PET-OMat-S (machine-learned potential) run on monoclinic TaLaO₄ (P2/c), (010) facet, 17.0 Å thin film finished: surface formation energy = 0.53 J m⁻²
r2SCAN run on Ta4Nb2O15 (Cm) finished: electron band mass = 1.81 mₑ